DFT results

| compound | space group | theory | result |
|---|---|---|---|
| La4Ni2Al5 | P2/m | DFT-r2SCAN | elastic tensor component C11 88.9 GPa; elastic tensor component C12 54.8 GPa; elastic tensor component C13 44.1 GPa; elastic tensor component C22 57.5 GPa; elastic tensor component C23 53.0 GPa; elastic tensor component C33 92.7 GPa |
| tetragonal IrZn2 | P4/mmm | DFT-r2SCAN | elastic tensor component C11 254 GPa; elastic tensor component C12 29.5 GPa; elastic tensor component C13 116 GPa; elastic tensor component C33 284 GPa; elastic tensor component C44 89.2 GPa; elastic tensor component C66 16.7 GPa |
| Ga2TeS2 | Cc | r2SCAN+rVV10 | elastic tensor component C44 20.8 GPa; elastic tensor component C55 20.9 GPa; elastic tensor component C66 17.7 GPa; elastic tensor component C15 -2.4 GPa; elastic tensor component C25 -0.5 GPa; elastic tensor component C35 -1.9 GPa |
| Hf2TaB6 | P6/mmm | DFT-r2SCAN | elastic tensor component C11 615 GPa; elastic tensor component C12 94.3 GPa; elastic tensor component C13 157 GPa; elastic tensor component C33 444 GPa; elastic tensor component C44 260 GPa |
| Y5MgAu6 | Immm | DFT-r2SCAN | elastic tensor component C11 127 GPa; elastic tensor component C12 68.3 GPa; elastic tensor component C13 67.3 GPa; elastic tensor component C22 115 GPa; elastic tensor component C23 64.4 GPa; elastic tensor component C33 120 GPa |
| CuSbTe | Pnma | r2SCAN+rVV10 | elastic tensor component C44 29.9 GPa; elastic tensor component C55 33.7 GPa; elastic tensor component C66 13.9 GPa |
| tetragonal Rb4SeS | P4/mmm | r2SCAN+rVV10 | elastic tensor component C11 26.5 GPa; elastic tensor component C12 13.8 GPa; elastic tensor component C13 12.0 GPa; elastic tensor component C33 28.8 GPa; elastic tensor component C44 6.2 GPa; elastic tensor component C66 8.2 GPa |
| double perovskite Sr2SmSbO6 | - | DFT-r2SCAN | elastic tensor component C46 7.8 GPa |
| triclinic Mg4Ag2ZnGa2 | P-1 | DFT-r2SCAN | elastic tensor component C24 3.0 GPa; elastic tensor component C25 -4.3 GPa; elastic tensor component C26 -2.5 GPa; elastic tensor component C34 13.7 GPa; elastic tensor component C35 2.9 GPa; elastic tensor component C36 -0.9 GPa |
| Ta2As | Pnnm | DFT-r2SCAN | elastic tensor component C44 133 GPa; elastic tensor component C55 110 GPa; elastic tensor component C66 84.5 GPa |
| orthorhombic BaCu2Ge2O7 | Pnma | DFT-r2SCAN | elastic tensor component C11 91.7 GPa; elastic tensor component C12 56.3 GPa; elastic tensor component C13 65.8 GPa; elastic tensor component C22 165 GPa; elastic tensor component C23 68.1 GPa; elastic tensor component C33 136 GPa |
| tetragonal TaNb4Mo3 | P4/mmm | DFT-r2SCAN | elastic tensor component C11 358 GPa; elastic tensor component C12 139 GPa; elastic tensor component C13 145 GPa; elastic tensor component C33 344 GPa; elastic tensor component C44 45.7 GPa; elastic tensor component C66 44.4 GPa |
| orthorhombic CaPdAl3 | Pnma | DFT-r2SCAN | elastic tensor component C44 55.4 GPa; elastic tensor component C55 28.4 GPa; elastic tensor component C66 53.8 GPa |
| orthorhombic CsPdH2 | Cmcm | DFT-r2SCAN | elastic tensor component C11 32.7 GPa; elastic tensor component C12 14.5 GPa; elastic tensor component C13 3.4 GPa; elastic tensor component C22 25.1 GPa; elastic tensor component C23 7.2 GPa; elastic tensor component C33 101 GPa |
| SrCa11 | P4/mmm | DFT-r2SCAN | elastic tensor component C11 21.8 GPa; elastic tensor component C12 14.8 GPa; elastic tensor component C13 15.0 GPa; elastic tensor component C33 21.6 GPa; elastic tensor component C44 15.6 GPa; elastic tensor component C66 15.7 GPa |
| tetragonal BiMnO4 | I4_1/amd | r2SCAN+U | elastic tensor component C11 187 GPa; elastic tensor component C12 36.2 GPa; elastic tensor component C13 88.0 GPa; elastic tensor component C33 317 GPa; elastic tensor component C44 37.7 GPa; elastic tensor component C66 9.2 GPa |